* BaCa2Mg2Sn2 (R-3m): r2SCAN atomic volume 31.1 Å^3/atom
* CsCuCl6 (P-1): r2SCAN+rVV10 energy above hull (E_hull) 55 meV/atom, cohesive energy per atom 2.55 eV per atom, calculated density 2.97 g/cm^3